First-principles data

rock salt SeSn (Fm-3m, No. 225), (110) face, 8.4 Å film; PBE (remark: doubtful: it includes the strain energy of another functional's geometry); surface energy 0.2 J m⁻²
chalcopyrite P2SnZn (I-42d, No. 122), (110) face, 4.0 Å film; rev-vdW-DF2; electron affinity 4.4 eV [measured: P2SnZn (chalcopyrite, I-42d): electron affinity = 4.25 eV]
monoclinic Cu2NbTi (P2/m, No. 10), (100) face, 9.6 Å film; PET-OMat-S (machine-learned potential); surface energy 2.0 J m⁻²
CV2, (10-10) film, about 10 Å thick, with W for the outermost V; SCAN; electron work function 4.1 eV
YRu2Si2 (I4/mmm), (100) surface, 4.1 Å film; r2SCAN; mean distance to the closest neighbouring atom 2.449 angstrom; vertical distance between the film's topmost and bottommost nuclei 2.248 angstrom; shortest interatomic distance 2.334 angstrom
trigonal STeZn2 (P3m1, No. 156), (11-20) face, 8.1 Å film; HSE06; valence band maximum below the vacuum level 6.0 eV
defect chalcopyrite ZnGa2Te4 (I-4); r2SCAN; average volume per atom 31 A^3/atom
monoclinic HfN6Ti5 (P2/m, No. 10), Vac_Ti^{0} (site 3 of 3), 24-atom cell; r2SCAN; mean outward displacement of first-shell atoms from the defect site 0.093 angstrom; displacement d_max of the most displaced host atom 0.116 angstrom
NTi, N_i^{0}, 32-atom cell, N-rich; PBE; formation energy E_f 4.7 eV
trigonal MoSSe (P-3m1, No. 164), ultrathin sheet, 5 layers; PET-MAD-S 1.6+D3(BJ) (machine-learned potential); cleavage energy 0.5 J m⁻²
hexagonal MoN (P6_3/mmc, No. 194), N_i^{0}, 32-atom cell; PBE; displacement d_max of the most displaced host atom 0.780 angstrom
hexagonal CrN3Sr3 (P6_3/m, No. 176), (0001) face, 13.1 Å film; PBE (remark: doubtful); electron work function 2.5 eV
tetragonal CGe2Si3 (I-4m2, No. 119), (100) face, 5.4 Å film; SevenNet-0 (machine-learned potential); surface energy 0.8 J m⁻²
Fe8S4TeSe3, sheet; WC; electron work function 4.9 eV
theta-Al2O3, (100) face, 11.5 Å film; PBE+D3 (remark: doubtful: it includes the strain energy of another functional's geometry); surface energy 0.9 J m⁻² [measured: Al2O3 (phase not stated): mean surface energy = 0.905 J/m² (polycrystal)]
trigonal N6Nb2Ta3V (P31m, No. 157); TPSS; DOS within ~0.4 eV of E_F 0.157 states/eV per atom
TaPtS3Se (P3m1), N substituting for S (site 2 of 3), 1 in 12; PW91; DOS within ~0.4 eV of E_F 0.361 states/eV per atom
A15 Mo3Si (Pm-3n), Bi substituting for Si, 1 in 8; PBE; lattice parameter a 4.941 angstrom; average distance from the impurity site to the 12 nearest atoms 2.859 angstrom; change in cell volume per atom 2.425 %
tetragonal PdPtSi (I-4m2, No. 119), (100) face, 12.1 Å film; MACE-MPA-0 (machine-learned potential) (remark: doubtful); surface energy 1.3 J m⁻²
M'-O4TaY (P2/c, No. 13), (010) face, 16.6 Å film; HSE06@PBE; valence band maximum below the vacuum level 8.8 eV
orthorhombic FeNi2Zn (Pmmm, No. 47), (110) face, 8.1 Å film; PBEsol; electron work function 5.0 eV
monoclinic HfSe2Te2Zr (P2/m, No. 10), Zr_Hf^{0}, 24-atom cell; PBE+D3(BJ); DOS within ~0.4 eV of E_F 0.253 states/eV per atom
InGa3Al2N6 (Cm); HSE06@PBE; theoretical maximum gap around the Fermi energy 2.856 eV; theoretical ε(lowest unoccupied) − ε(highest occupied) 2.856 eV
tetragonal AsFeLi (P4/nmm, No. 129), H_i^{0}, 24-atom cell, from the pure elements; PBE (remark: doubtful); formation energy E_f 0.4 eV